DFT results

CuGaSeTe (space group I212121), +1.6% biaxial strain in the (100) plane
functional: PET-OMat-S+D3(BJ) (machine-learned potential)
lowest zone-center optical phonon frequency (negative if imaginary): 49.84 cm-1

BaAgI₂Br (space group C2)
functional: vdW-DF3-opt2
remark: doubtful: it includes the strain energy of another functional's geometry
excess enthalpy over a mechanical mixture of C2/m BaAgI₃ and C2/m BaAgBr₃: 14.24 meV atom⁻¹

Al₃GaAsSb₃ (space group Pmm2)
functional: PET-MAD-S 1.6 (machine-learned potential)
cell volume per atom: 28 Å^3/atom

ScNb2Si2 (space group P4/mbm)
functional: OFR2
cell volume per atom: 16 Å^3/atom

SrIrCoSi2 (space group I-4m2)
functional: PET-OMat-S (machine-learned potential)
elastic stiffness constant C44: 80.46 GPa
polycrystalline Poisson's ratio ν (Hill average): 0.190
aggregate compressional wave velocity VP: 4.856 km/s
polycrystalline transverse sound velocity: 3.003 km/s
Debye temperature ΘD from the average sound velocity: 380.5 K

Zr₃PtSe₈ (space group P-3m1), at 6 GPa
functional: r2SCAN+D3(BJ)
mean density of states in a window of roughly ±0.4 eV centred on EF: 0.165 states/eV per atom

AlGeO₃ (space group P-31m)
functional: optPBE-vdW
remark: without LO-TO splitting
highest-frequency Γ mode without LO–TO splitting: 768 cm-1

SnB₂TiSe₆ (space group R-3)
functional: PBEsol+DMFT
long-time d-shell moment in the paramagnet (maximum over sites): 0.076 μB
maximum instantaneous local moment of a d shell: 1.466 μB

K₂ThSnS₄ (space group P2/m)
functional: r2SCAN+D3(BJ)-ATM
remark: doubtful: it includes the strain energy of another functional's geometry
heat of formation: -1.7 eV atom⁻¹

Ru3Zn (space group P-6m2), +1% biaxial strain in the (10-10) plane
functional: PBEsol
mean density of states in a window of roughly ±0.2 eV centred on EF: 0.585 states/eV per atom
mean magnitude of the group velocity on the Fermi surface: 4.961 10⁵ m/s
energy relative to the unstrained structure: 4.396 meV atom⁻¹
average in-plane stress (σxx + σyy)/2 (tensile > 0): 5.109 GPa

Fe₂Al (space group I4/mcm)
functional: WC
mean density of states in a window of roughly ±0.2 eV centred on EF: 0.749 states/eV per atom
spin polarisation near the Fermi level: -39.30 %
largest on-site spin moment: 2.234 μB

ordered Hf₀.₂Zr₀.₈S₂ (space group C2/m)
functional: r2SCAN+rVV10
remark: doubtful
conduction-band effective mass: 0.67 m₀

RbBrF₂ (space group R-3m), -2.25% biaxial strain in the (0001) plane, other dimensions held
functional: HSE06
theoretical minimum direct band gap: 4.664 eV
energy relative to the unstrained structure: 2.780 meV atom⁻¹
average in-plane stress (σxx + σyy)/2 (tensile > 0): -0.756 GPa

Hf2TiN (space group Immm)
functional: HSE06
lowest zone-center optical phonon frequency (negative if imaginary): 132.3 cm-1

Pb₃SnO₆ (space group R-3)
functional: PBEsol
bulk modulus: 105 GPa

Rb2ZrCl2Br4 (space group C2/m), on the lattice of Rb2TiCl2Br4
functional: PBEsol
lowest zone-center optical phonon frequency (negative if imaginary): 12.32 cm-1
mean clamped-ion dielectric constant: 3.727
mean long-wavelength refractive index: 1.931